First-principles data

| crystal | method | remark | stretched F-Si bond length in the TS geometry (bond breaking) [Å] | absolute value of the transition-state imaginary frequency, frozen slab [cm⁻¹] | q_Bader(ads) at the TS [e] | ZPE correction to Ea,fwd [eV] |
|---|---|---|---|---|---|---|
| F atom transfer from adsorbed SiFI to the Si-terminated C54-TiSi2(111) surface, leaving SiI* | rev-vdW-DF2 | - | 2.21 | 167 | -0.75 | -0.03 |
| the reaction SiH2F* → SiH2* + F* on Si-terminated hexagonal MoSi2(10-11) | rev-vdW-DF2 | the surface itself rearranges; further bonds break past the saddle | 1.76 | 7 | -0.46 | -0.01 |